Calculated properties

| crystal | system | functional | remark | thermochemical reaction threshold ΔE(0 K) [eV] |
|---|---|---|---|---|
| dissociative electron ionisation of an isolated CF3Br molecule into CF3⁺, atomic bromine and 2 outgoing electrons | - | CCSD(T)//ωB97X-D3(BJ) | - | 11.99 |
| the gas-phase dissociative electron attachment e⁻ + InH2Me → InHMe⁻ + H | - | B2GP-PLYP-D3(BJ)//ωB97X-D3(BJ) | not checked against measurements | 1.69 |
| gas-phase dissociative ionization e⁻ + AlCl(OtBu) → Al(OtBu)⁺ + Cl + 2 e⁻ | - | PBE0-D3(BJ)//ωB97X-D3(BJ) | not checked against measurements | 11.50 |
| gas-phase dissociative ionization e⁻ + TeCl(NHMe) → TeCl + NHMe⁺ (rearranged) + 2 e⁻ | - | CCSD(T)//ωB97X-D3(BJ) | not checked against measurements | 8.17 |
| the gas-phase dissociative ionization e⁻ + EtNH2 → CH3CHNH2 + H⁺ + 2 e⁻ | parent molecule: ethylamine | r2SCAN-D4//ωB97X-D3(BJ) | - | 17.23 |
| the gas-phase dissociative ionization e⁻ + WCl5(OiPr) → WCl5⁺ + OiPr + 2 e⁻ | - | B2GP-PLYP-D3(BJ)//ωB97X-D3(BJ) | not checked against measurements | 11.70 |
| gas-phase dissociative electron attachment e⁻ + InMeBr → InMe + Br⁻ | - | ωB97M-V//ωB97X-D3(BJ) | not checked against measurements | -1.04 |
| the gas-phase dissociative ionization e⁻ + Mn(O2CH)2 → Mn(O2CH)⁺ + O2CH + 2 e⁻ | - | PBE0-D3(BJ)//ωB97X-D3(BJ) | not checked against measurements | 12.04 |
| reaction RuCl2(CO)2(g) + e⁻ → RuCl2(CO)⁻(g) + CO(g) | - | B2GP-PLYP-D3(BJ)//ωB97X-D3(BJ) | not checked against measurements | -1.54 |
| gas-phase dissociative ionization e⁻ + HfI(NMe2)3 → Hf(NMe2)3⁺ + I + 2 e⁻ | - | B2GP-PLYP-D3(BJ)//ωB97X-D3(BJ) | not checked against measurements | 9.60 |
| dissociative electron attachment to gas-phase AlClI yielding I⁻ and AlCl | - | CCSD(T)//ωB97X-D3(BJ) | not checked against measurements | -1.45 |
| gas-phase dissociative electron attachment e⁻ + Zr(NH2)(NMe2)2 → Zr(NMe2)2 + NH2⁻ | - | r2SCAN-D4//ωB97X-D3(BJ) | not checked against measurements; a ground state's spin is unsure | 3.78 |